* CsMgPt5Bi2 (P4/mmm): r²SCAN+rVV10 calculated band gap 0.00 eV
* cubic ScPd2Hg (1 1 1) surface (Fm-3m): r²SCAN+rVV10 work function 4.40 eV
* Pd4P (P-421c), (101) surface: r2SCAN surface energy 1.49 J/m²
* MgCd5As2Cl6 (P-3m1): r²SCAN+rVV10 formation energy -1.12 eV per atom